Computed values

| Formula | Space group | Method | ρλ along the worst axis [×10⁻¹⁶ Ω m²] |
|---|---|---|---|
| AuTeSe | P2/c | r2SCAN+rVV10 | 95.4 |
| AgVZr2 | P4/mmm | DFT (r2SCAN) | 27.6 |
| Al4Ti8CO3 | P-3m1 | DFT (r2SCAN) | 82.6 |
| SnNi2Lu6 | Immm | DFT (r2SCAN) | 49.0 |
| La5SrP6 | C2/m | r2SCAN+rVV10 | 31.0 |
| InCuMg2 | I4/mmm | DFT (r2SCAN) | 11.4 |
| IrCoCaB2 | I-4m2 | DFT (r2SCAN) | 90.1 |
| Ga2CuPdSc4 | R-3m | DFT (r2SCAN) | 19.9 |